Simulation summary

At the r2SCAN+rVV10 level, the band of the O-H stretch of hydrogen-bonded OH bonded to Si (the lower in wavenumber of 2 such; one mode per cell) at the reacting site before the step O-H* + O-MoCl4* → (O)2MoCl3* + HCl (earlier: MoCl5 binds at O-H and loses Cl as HCl) on amorphous SiO2 with 4.1 OH per nm² (1.5 nm² cell) (remark: such values missed their lab check in r2SCAN+rVV10; one small patch, and a learned potential made the glass; rough for a hydrogen-bonded group) shows an anharmonic wavenumber (Morse estimate) of 3362 cm-1.